DFT results

Calculations on CpH adsorbed on Si-terminated tetragonal MoSi2(112) with detailed balance with unit sticking on RPBE//rev-vdW-DF2 (remark: the same calculation in rev-vdW-DF2 missed its lab check on binding energies) yield a desorption rate constant at 200 °C, log10(k/s⁻¹) of 10.2, a desorption rate constant at 300 °C, log10(k/s⁻¹) of 11.6 and a desorption rate constant at 400 °C, log10(k/s⁻¹) of 12.5.
Calculations on surface-bound CF₂CCHCCF on aluminum-terminated θ-CuAl₂(001) with detailed balance with unit sticking on rev-vdW-DF2 (remark: this method missed its lab check on binding energies) yield a desorption rate constant at 200 °C, log10(k/s⁻¹) of -27.7, a desorption rate constant at 300 °C, log10(k/s⁻¹) of -19.4 and a desorption rate constant at 400 °C, log10(k/s⁻¹) of -13.6.
Calculations on HCOOH adsorbed on the Ru(101̄1) surface with detailed balance with unit sticking on optB88-vdW//rev-vdW-DF2 (remark: the same calculation in rev-vdW-DF2 missed its lab check on binding energies) yield a desorption rate constant at 200 °C, log10(k/s⁻¹) of 7.0, a desorption rate constant at 300 °C, log10(k/s⁻¹) of 8.9 and a desorption rate constant at 400 °C, log10(k/s⁻¹) of 10.2.
Calculations on SiH2I2 adsorbed on Si-terminated C54-TiSi2(111) with detailed balance with unit sticking on optB88-vdW//rev-vdW-DF2 (remark: the same calculation in rev-vdW-DF2 missed its lab check on binding energies; a pose with a barely broken bond is lower; some starts fell apart, so it may be short-lived) yield a desorption rate constant at 200 °C, log10(k/s⁻¹) of 11.2, a desorption rate constant at 300 °C, log10(k/s⁻¹) of 12.1 and a desorption rate constant at 400 °C, log10(k/s⁻¹) of 12.6.
With detailed balance with unit sticking on optB88-vdW//rev-vdW-DF2, we obtain for Mo(321) with adsorbed cyclo-C(CH₂CH₃)CH₂CH₂CH₂CH₂CH (remark: the same calculation in rev-vdW-DF2 missed its lab check on binding energies) a desorption rate constant at 200 °C, log10(k/s⁻¹) of -1.9, a desorption rate constant at 300 °C, log10(k/s⁻¹) of 1.6 and a desorption rate constant at 400 °C, log10(k/s⁻¹) of 4.1.
With detailed balance with unit sticking on r2SCAN+rVV10//rev-vdW-DF2, we obtain for Ir(211) with adsorbed cyclo-CH(CH₃)CH₂CH₂CH₂CH₂ (remark: the same calculation in rev-vdW-DF2 missed its lab check on binding energies) a desorption rate constant at 200 °C, log10(k/s⁻¹) of 5.0, a desorption rate constant at 300 °C, log10(k/s⁻¹) of 7.0 and a desorption rate constant at 400 °C, log10(k/s⁻¹) of 8.4.
With detailed balance with unit sticking on r2SCAN+rVV10//rev-vdW-DF2, we obtain for CHF₃ adsorbed on the Rh(111) surface (remark: the same calculation in rev-vdW-DF2 missed its lab check on binding energies; the slab's lower magnetic state isn't used) a desorption rate constant at 200 °C, log10(k/s⁻¹) of 12.3, a desorption rate constant at 300 °C, log10(k/s⁻¹) of 12.6 and a desorption rate constant at 400 °C, log10(k/s⁻¹) of 12.8.
With detailed balance with unit sticking on rev-vdW-DF2, we obtain for CH3NH2 adsorbed on W(110) (remark: this method missed its lab check on binding energies) a desorption rate constant at 200 °C, log10(k/s⁻¹) of 2.7, a desorption rate constant at 300 °C, log10(k/s⁻¹) of 5.0 and a desorption rate constant at 400 °C, log10(k/s⁻¹) of 6.7.
Calculations on F atom adsorbed on the Al/Ni-terminated (110) surface of NiAl with detailed balance with unit sticking on rev-vdW-DF2 (remark: this method missed its lab check on binding energies) yield a desorption rate constant at 200 °C, log10(k/s⁻¹) of -37.4, a desorption rate constant at 300 °C, log10(k/s⁻¹) of -28.5 and a desorption rate constant at 400 °C, log10(k/s⁻¹) of -22.2.
Calculations on Si(CH3)3(N(C(CH3)(NCH3))(CH3)) adsorbed on Co(0001) with detailed balance with unit sticking on r2SCAN+rVV10//rev-vdW-DF2 (remark: the same calculation in rev-vdW-DF2 missed its lab check on binding energies) yield a desorption rate constant at 200 °C, log10(k/s⁻¹) of 3.8, a desorption rate constant at 300 °C, log10(k/s⁻¹) of 6.8 and a desorption rate constant at 400 °C, log10(k/s⁻¹) of 8.9.
Calculations on SiH₃Cl surface species on an WSi₂(112) slab (tetragonal, Si-terminated) with detailed balance with unit sticking on optB88-vdW//rev-vdW-DF2 (remark: the same calculation in rev-vdW-DF2 missed its lab check on binding energies) yield a desorption rate constant at 200 °C, log10(k/s⁻¹) of 11.3, a desorption rate constant at 300 °C, log10(k/s⁻¹) of 11.8 and a desorption rate constant at 400 °C, log10(k/s⁻¹) of 12.1.
Calculations on CH₃CCH on Ni-terminated δ-Ni₂Si(100), axes b < a < c with detailed balance with unit sticking on rev-vdW-DF2 (remark: this method missed its lab check on binding energies) yield a desorption rate constant at 200 °C, log10(k/s⁻¹) of -3.2, a desorption rate constant at 300 °C, log10(k/s⁻¹) of 0.3 and a desorption rate constant at 400 °C, log10(k/s⁻¹) of 2.8.
With detailed balance with unit sticking on rev-vdW-DF2, we obtain for CH3NCH2 adsorbed on Si-terminated Mo3Si(110) (remark: this method missed its lab check on binding energies) a desorption rate constant at 200 °C, log10(k/s⁻¹) of 1.1, a desorption rate constant at 300 °C, log10(k/s⁻¹) of 4.0 and a desorption rate constant at 400 °C, log10(k/s⁻¹) of 6.1.